DFT results

Crystal	Space group	System	Theory	Computed VBM–CBM gap [eV]
Ta4Rh5In	P4/mmm	(110) surface, 4.1 Å film	DFT-PBEsol	0.00